DFT results

Formula, System, Method, Remark, Reaction enthalpy ΔHr (298 K) [kJ mol⁻¹]
gas-phase silylation Ir(hfac)(CO)2 + SiH4 → Ir(SiH3)(CO)2 + Hhfac, "Hhfac: hexafluoroacetylacetone (enol), hfac: hexafluoroacetylacetonate", r2SCAN-D4//ωB97X-D3(BJ), not checked against measurements, 137.7